Ru(0001) with adsorbed Si(CH$_{3}$)$_{3}$(OH) by detailed balance with unit sticking on rev-vdW-DF2 (remark: this method missed its lab check on binding energies) => log10 of the desorption rate constant in s⁻¹ (200 °C) 7.5, log10 of the desorption rate constant in s⁻¹ (300 °C) 9.0, log10 of the desorption rate constant in s⁻¹ (400 °C) 10.1